Crystal  Theory  Remark  Result
a single W adatom on Cu(111) with Si in a quarter of its top layer  r2SCAN+rVV10  functionals disagree on its spin; the added element's arrangement is assumed  nearest Si neighbor distance at the minimum-energy binding site 2.28 Å; height above the topmost atom of the clean surface at the most stable adsorption site 1.56 Å; Bader charge at the most stable site -0.18 e; Hirshfeld spin moment (absolute value) of the adsorbed atom at its global-minimum adsorption site 1.93 μB
individual bismuth atom on otherwise adsorbate-free NiSi(010) (Pnma indexing, smallest lattice constant b)  r2SCAN+rVV10  probably depends on the cell's size; the thin slab distorts; the surface is metastable, as it has a lower form  d_min(adatom–Si) at the saddle point of the lowest-energy hopping path 2.62 Å; transition-state height above the clean surface's topmost atom, for the lowest-barrier hop 2.05 Å; Bader charge at the transition state of the lowest-barrier hop 0.07 e; magnitude of the adatom's Hirshfeld magnetic moment (spin only) at the easiest hop's transition state 0.00 μB